dehydrated a-SiO2 (strained, exposed Si sites, 1.4 free OH nm⁻²), Ru atom (bonded to H and 10 C) of intact adsorbed (2,4-dimethylpentadienyl)(ethylcyclopentadienyl)ruthenium, coverage 0.69 × 10¹⁴ cm⁻² by PBEsol ΔSCF on r²SCAN+rVV10 geometries (remark: its lab check passed, but had no case like this; one small patch, and a learned potential made the glass; the surface is metastable, as it has a lower form; its calibration, in a metal, may not carry over; less sure for a transition metal in a compound) => Ru 3d5/2 XPS binding energy referred to the vacuum level of the surface before adsorption and calibrated to a single measured peak 287.41 eV
SiH3 on Ni-terminated delta-Ni2Si(100) (axes b < a < c) by RPBE//rev-vdW-DF2 (remark: the same calculation in rev-vdW-DF2 missed its lab check) => E_form using SiH4 gas and H2 gas as references -1.30 eV
nickel (Ni) (space group Fm-3m), solute Au on the (111) surface, unreconstructed vicinal (557), step type: A (close-packed, square microfacet), terrace width: 12.0 Å, coverage: 1 Au/7.3 Å of step by PBEsol (remark: not checked against measurements) => E_terrace − E_step (total energies at the most stable site of each kind, positive if the step is preferred) 0.20 eV, change in step line energy upon Au segregation from the terrace to the step edge -28 meV/Å, log10 of the step-to-terrace site occupancy ratio (most stable site of each, dilute Boltzmann estimate at 25 °C) 3.4, log10 of the step-to-terrace site occupancy ratio (most stable site of each, dilute Boltzmann estimate at 200 °C) 2.2, log10 of the step-to-terrace site occupancy ratio (most stable site of each, dilute Boltzmann estimate at 400 °C) 1.5
an antiparallel bilayer of SnSe2 in AbC AcB stacking, under a vertical pressure of 4 GPa, sites lettered from the bottom, anions in capitals by rev-vdW-DF2 with spin-orbit coupling (remark: not checked against measurements) => valence band maximum with respect to the top-side vacuum level, at 0.39 of the Γ→K distance -5.872 eV, contribution of layer 1 from the bottom to the valence band maximum 51 %, contribution of layer 2 from the bottom to the valence band maximum 49 %, CBM energy at the M point referenced to the top-surface vacuum level -5.459 eV, proportion of the conduction-band-edge state localised in layer 1 from the bottom 31 %, proportion of the conduction-band-edge state localised in layer 2 from the bottom 69 %
planar-constrained layered hexagonal phase of GaN with 8.33% of the cations replaced by Be and 8.33% of the anions by O, 0 GPa, Ga44Be4N44O4 quasirandom supercell, single configuration by r²SCAN+rVV10 => ECN(Ga) 3.6, d_mean(Ga), bond length 1.929 Å, ECN(Be) 3.0, d_mean(Be), bond length 1.695 Å, ECN(N) 3.4, d_mean(N), bond length 1.904 Å
reaction Mo(CH3NCH2)(N(CH3)2)3* → Mo(N(CH3)2)3* + CH3NCH2* on Si-terminated Mo3Si(110) by optB88-vdW//rev-vdW-DF2 (remark: the same calculation in rev-vdW-DF2 missed its lab check) => forward barrier Ea,fwd, referenced to the adsorbed reactant 0.23 eV
RuAl (space group Pm-3m), Sn on Al's site by r²SCAN => QTAIM atomic charge q(Sn) 0.60 e, Sn magnetic moment 0.0 μ_B, relaxation volume 6.6 Å3, nearest Sn–Ru separation 2.63 Å, nearest Sn–Al separation 3.02 Å
amorphous InGaZnO4, In atom (bonded to 5 O; 3.26 Å from the defect) at an O vacancy holding two H (charge 0; as two H on metals; the missing O was bonded to 1 In, 1 Ga and 1 Zn; nearest metals Ga at 1.8 Å, Zn at 2.2 Å, In at 2.3 Å, Zn at 2.8 Å and Ga at 3.6 Å) by HSE06 on r²SCAN geometries (remark: such values missed their lab check, which had only other elements; a learned potential made the glass; includes a lasting rearrangement of the glass) => QCC C_Q for In-115 -314 MHz
the gas-phase dissociative electron attachment e⁻ + IrCp(NH3) → IrCp⁻ + NH3 by PBE0-D3(BJ)//ωB97X-D3(BJ) (remark: not checked against measurements) => thermochemical onset at 0 K 0.50 eV
an isolated pair of neutral Al and Os atoms, lowest electronic state found, relative to the separate atoms by scalar-relativistic ωB97M-V (remark: not checked against measurements) => interatomic potential at 0.25 Å 9277.6 eV, interatomic potential at 0.3 Å 5911.0 eV, interatomic potential at 0.35 Å 3962.7 eV, interatomic potential at 0.4 Å 2761.4 eV, interatomic potential at 0.45 Å 1968.8 eV, interatomic potential at 0.5 Å 1423.2 eV
hydrogenated amorphous silicon nitride (a-SiN:H, 20 at.% H, Si44N62H26 supercell), reaction Si-N + NH3 → Si-NH2 + H-N of one molecule with one Si-N bond, one typical bond, r = 1.75 Å, θ(Si–N–Si) = 116°/125° to it, nearest neighbors of attacked Si: 4 N, of leaving N: 3 Si by r²SCAN+rVV10 (remark: this method missed its lab check on reaction energies; the glass is a bond-switching model; the attacked bond doesn't fully break) => change in Gibbs free energy on reaction at 1 bar per gaseous species and 25 °C 2.54 eV, change in Gibbs free energy on reaction at 1 bar per gaseous species and 400 °C 3.20 eV, change in Gibbs free energy on reaction at 1 bar per gaseous species and 900 °C 4.03 eV
rock-salt ZrN (space group Fm-3m), Si on Zr's site by PBEsol (remark: not checked against measurements) => formation energy change ΔE_form for a -1.5% hydrostatic change in cell volume -156 meV, formation energy change ΔE_form for a +1.5% hydrostatic change in cell volume 141 meV, formation energy shift under -2% in-plane biaxial strain on (001) -405 meV, formation energy shift under +2% in-plane biaxial strain on (001) 247 meV, strain-induced shift in formation energy, uniaxial stress along [100], ε = -1% -77 meV, strain-induced shift in formation energy, uniaxial stress along [100], ε = +1% 57 meV
alpha-aluminium oxide, vacant Al site (VAl), charge +2, spin 3/2, about C1 symmetry, nucleus: Al with 6 O at 1.82 to 2.00 Å, 3.49 Å from the atom with the most spin by PBEsol on HSE06 geometries (remark: a lower, rearranged state exists; the state is in doubt; the sign means little, as η is near 1) => ²⁷Al quadrupolar coupling constant -3.38 MHz
amorphous Ga2O3, Ga atom (bonded to 5 O; 3.90 Å from the defect) at an O vacancy (charge 0; the missing O was bonded to 3 Ga; nearest metals Ga at 1.3 Å, Ga at 1.7 Å, Ga at 2.4 Å, Ga at 3.3 Å and Ga at 3.7 Å) by LAK on r²SCAN geometries (remark: such values missed their lab check; a learned potential made the glass) => C_Q (e²qQ/h) of ⁷¹Ga -20.2 MHz
gas-phase oxidative addition WCp2 + SiH2Cl2 → WH(SiHCl2)Cp2 by r²SCAN-D4//ωB97X-D3(BJ) (remark: the same calculation in ωB97M-V missed its lab check on transition metals' reaction enthalpies; strong spin-orbit coupling is left out) => molar reaction enthalpy ΔrH at T = 298 K -221.4 kJ/mol
a-In–Ga–Zn–O with cation ratio In:Ga:Zn = 1:3:6, In atom (bonded to 5 O; 2.73 Å from the defect) at interstitial H (charge -1; as H on metal; nearest metals Zn at 1.7 Å, In at 1.8 Å, In at 2.7 Å, Zn at 3.3 Å and In at 3.4 Å) by r²SCAN (remark: not checked against measurements; a learned potential made the glass; usually not the lowest form at this charge; without the cell's charged background, about 0.2 eV higher per unit of positive charge; with the core hole its sign may differ) => initial-state ΔBE(In 1s) vs. the In mean in the defect-free film -0.28 eV, initial-state ΔBE(In 1s) vs. the same atom without the defect -0.22 eV
antipolar orthorhombic (Pbca) ZrO2 with Sn on 3.12% of the cation sites, stress-free, one quasi-random Zr31SnO64 cell by r²SCAN+rVV10 => average Bader charge per Sn atom 2.60 e, average Bader charge per Zr atom 2.69 e, average Bader charge per O atom -1.34 e
amorphous Si3N4 with 4.3 NH2 and 4.3 NH per nm², reaction [C2H3O2]* + Mo(cht)(CO)3 → [C2H3O2]Mo(cht)(CO)2* + CO (Mo(cht)(CO)3 = tricarbonyl(cycloheptatriene)molybdenum) at a full inhibitor layer of acetic acid (bound by AcOH + NH2* → C2H3O2* + NH3; 4.3 per nm²), 1.16 nm² cell, gas at 10 Pa by transition-state theory on r²SCAN+rVV10 (remark: not checked against measurements; its edge-sharing tetrahedra may be unusually reactive; one patch of a glass that a learned potential made; the slab has a lower form; with estimated vibrations) => Ea for desorption of the gaseous product (Arrhenius, 250 °C) 0.17 eV, log10 of the prefactor of desorption of the gaseous product in s⁻¹ at 250 °C 14.6, log10 of the desorption rate constant of the gaseous product in s⁻¹ at 250 °C 13.0
gaseous CuCl(NH2)⁺, singlet, rearranged, cation of: amidochlorocopper by ωB97X-D3(BJ) => Cu–Cl distance 2.998 Å, Cu–N distance 1.971 Å
Si(001)-(2×1):H surface, apart from the reacting sites, reaction SiHCl3(g) → SiHCl2* + Cl* (dissociative adsorption; SiHCl2 goes to the As atom and Cl to the Si atom) at the two atoms of one dimer (bare Si and bare As), 2.36 nm² supercell by transition-state theory on r²SCAN+rVV10 (remark: this method missed its lab check on barriers) => decadic logarithm of the rate per available site in 1/s, from the gas phase over the barrier, at 1 Torr and 400 °C -3.8, decadic logarithm of the rate per available site in 1/s, from the gas phase over the barrier, at 1 Torr and 600 °C -2.5, decadic logarithm of the rate per available site in 1/s, from the gas phase over the barrier, at 1 Torr and 800 °C -1.7, decadic logarithm of the rate per available site in 1/s, from the gas phase over the barrier, at 1 Torr and 1000 °C -1.1, log10 of the rate constant in s⁻¹ from the adsorbed state at 400 °C 5.1, log10 of the rate constant in s⁻¹ from the adsorbed state at 600 °C 6.7
AlH3F* -> AlH3* + F* on γ-TiAl(110) with Al termination by optB88-vdW//rev-vdW-DF2 (remark: the same calculation in rev-vdW-DF2 missed its lab check; a bond is so stretched that an adsorbate may be little more than its pieces; the barrier may be far too high, as the path may not begin at the reactant's lowest pose) => forward barrier Ea,fwd, referenced to the adsorbed reactant 1.00 eV
a-Si2N2O, reaction Si-N + H2 → Si-H + H-N of one molecule with one Si-N bond, at one 1.73 Å bond picked as typical, with the attacked Si bonded to 1 O and 3 N, and the leaving N to 3 Si at angles of 86° and 119° to the bond, with the molecule beside it, before it reacts by r²SCAN+rVV10 (remark: a learned potential made the glass) => distance between the attacked Si and the leaving N 1.73 Å, interatomic distance from the attacked Si center to the attacking H of the reacting molecule 3.60 Å, H–H separation between the attacking and transferring atoms of the molecule 0.74 Å, distance d(N–H) between the leaving and transferred atoms 2.23 Å
monoclinic hafnium dioxide (space group P21/c), Au on the Hf site (AuHf), lowest-energy configuration for each charge state by HSEsol (remark: not checked against measurements) => (1-/1+) transition level above the valence band 1.46 eV, linear pressure coefficient of ε(+1/-1) − E_VBM 17 meV/GPa, pressure coefficient of the (+1/-1) transition level relative to the conduction band, as depth below the CBM -5 meV/GPa
zirconium–silver neutral-atom pair in isolation, lowest-energy state found, μ > 0 for Ag(δ+) polarity by scalar-relativistic r²SCAN => dipole moment at R = 1.3 Å -5.75 D, dipole moment at R = 1.4 Å -3.67 D, dipole moment at R = 1.5 Å -3.57 D, dipole moment at R = 1.6 Å -1.18 D, dipole moment at R = 1.8 Å -2.31 D, dipole moment at R = 2 Å -2.00 D
(2×1) phase of Br-covered Si(001), reaction H2(g) + Br* → H* + HBr(g) (exchange with a surface group; the two bonds swap partners) at a surface Si atom, 2.36 nm² supercell by HSE06-D3(BJ)//r²SCAN+rVV10 (remark: not checked against measurements) => adsorption energy before reaction (negative if bound) -0.05 eV, ΔE_rxn from the separated reactants to the separated products 0.83 eV, energy of the adsorbed products relative to the separated reactants, before desorption 0.62 eV, energy required to desorb the gaseous product 0.21 eV
CH2CH(O)CHCH(ads) → CH2CHO(ads) + C2H2(ads) on Mo(110) by optB88-vdW//rev-vdW-DF2 (remark: not checked against measurements) => reaction energy at infinite separation of the adsorbed species -1.04 eV
a-Zr2Si, melt-quench model by PBEsol (remark: a learned potential made the glass) => N(EF) 0.81 states/(eV atom), energy above the I4/mcm crystal 0.284 eV/atom
Ge (space group Fd-3m), interstitial H at the 30° Shockley partial, Burgers vector 1/6⟨112⟩, line along ⟨110⟩, glide plane (111), core structure: glide set, with its core atoms paired along the line, one defect per 16.1 Å of line by HSE06 on r²SCAN geometries (remark: not checked against measurements; an electronic state is unsure) => most stable charge state at the dislocation core with the Fermi level at mid-gap -1 e, most stable charge state in the bulk with the Fermi level at mid-gap 1 e, core-site defect level (+1/-1) above bulk Ev 0.35 eV, +1/-1 charge-state transition energy in the bulk crystal, away from the dislocation, referenced to the bulk valence band edge 0.47 eV
4H-SiC (space group P63mc), O on C's site, 4H polytype, hexagonal (h) C site, neutral, O relaxed off the site, 1e20 defects/cm³ by r²SCAN + T-matrix and Boltzmann transport (remark: this method missed its lab check; rough, as a distortion around the defect is nearly unstable) => average rate of phonon scattering by defects at 2 THz from bond-stiffness changes alone 16 ns⁻¹, average rate of phonon scattering by defects at 3 THz from bond-stiffness changes alone 540 ns⁻¹, average rate of phonon scattering by defects at 4 THz from bond-stiffness changes alone 74 ns⁻¹, average rate of phonon scattering by defects at 6 THz from bond-stiffness changes alone 95 ns⁻¹, average rate of phonon scattering by defects at 8 THz from bond-stiffness changes alone 110 ns⁻¹, average rate of phonon scattering by defects at 12 THz from bond-stiffness changes alone 99 ns⁻¹
NH3-mediated Al–N bond scission in the AlN model cluster Al(OH)2(H2O)-NHAl(OH)2(H2O) in water, extra explicit waters: 3, etchant: 1 M, path: new group binds to the metal first by ωB97M-V/C-PCM//B3LYP-D4 (remark: this method missed its lab check; includes the metal's uptake of water; the metal may hold too few waters; forms with a further bridge, which can be much lower, were left out) => G_rel of the reactant complex (RC) at 25 °C, with the infinitely separated reactants set to zero -27.3 kJ/mol, ΔG‡(TS1) vs. separated reactants (Al–N formation, 25 °C) 10.6 kJ/mol, relative free energy of the pre-cleavage intermediate carrying a new non-aqua ligand on the metal (25 °C, sum of isolated reactants set to zero) -9.6 kJ/mol, ΔG of TS2 vs. separated reactants (Al–N cleavage, 25 °C) 37.6 kJ/mol, ΔG of the product complex vs. separated reactants (25 °C) -46.6 kJ/mol
adsorbed Sn atom on suspended monolayer SnS with the puckered, black-phosphorus-like structure by dielectric-dependent range-separated hybrid r²SCAN (remark: such values missed their lab check) => (1-/0) acceptor level above the valence band 2.25 eV, (1-/0) acceptor level below the conduction band 0.83 eV, vacuum-referenced (0/-1) charge transition level -3.42 eV
argon–lanthanum neutral-atom pair in isolation, lowest electronic state found, classical scattering, repulsive part of the potential, vs. center-of-mass energy by scalar-relativistic Hartree-Fock (remark: not checked against measurements) => cross section for momentum transfer at an energy of 100 eV 5.16 Å², cross section for momentum transfer at an energy of 300 eV 2.98 Å², cross section for momentum transfer at an energy of 1000 eV 1.45 Å², cross section for momentum transfer at an energy of 3000 eV 0.706 Å²